Calculated properties

hexagonal gallium monotelluride; r²SCAN+rVV10; mass density: 5.38 g cm⁻³; energy above the lowest-energy combination of other phases: -83 meV/atom; atomisation energy per atom: 3.18 eV/atom [measured: GaTe (monoclinic, C2/m): density = 5.44 g/cm³]
K2NiO3 in Pnma; r²SCAN+U; mass density: 3.39 g cm⁻³; energy above the lowest-energy combination of other phases: 58 meV/atom
La3Nb3O11 in Pnnn; r²SCAN; mass density: 6.48 g cm⁻³; energy above the lowest-energy combination of other phases: 83 meV/atom; atomisation energy per atom: 6.96 eV/atom
rubidium sodium yttrium oxide (RbNaY$_2$O$_4$) in P-6m2; r²SCAN; mass density: 4.69 g cm⁻³; atomisation energy per atom: 5.66 eV/atom
Y$_8$P$_3$S$_4$ in C2/m; r²SCAN; mass density: 4.49 g cm⁻³; energy above the lowest-energy combination of other phases: 17 meV/atom; atomisation energy per atom: 5.67 eV/atom; density of states at the Fermi level: 0.36 per eV per atom
GeSi$_5$N$_8$ in Cc; r²SCAN; mass density: 3.59 g cm⁻³; energy above the lowest-energy combination of other phases: 4 meV/atom; atomisation energy per atom: 5.76 eV/atom
Y3Ir2Ge6 in Immm; r²SCAN; mass density: 8.19 g cm⁻³; energy above the lowest-energy combination of other phases: 174 meV/atom; atomisation energy per atom: 5.18 eV/atom; density of states at the Fermi level: 0.38 per eV per atom
intermetallic NaLu$_6$Pt$_7$ in R-3; MS2; mass density: 15.05 g cm⁻³; density of states at the Fermi level: 0.48 per eV per atom